Simulation summary

When SrGaF₅ [C2/c, No. 15] is calculated with r²SCAN, the elastic constant (C46) is -13.3 GPa.
We ran r²SCAN on gamma-NaBH₄ and found that its mean Bader basin volume (Na) is 9.4 Å³, its mean Bader basin volume (B) is 3.8 Å³ and its mean Bader basin volume (H) is 10.1 Å³.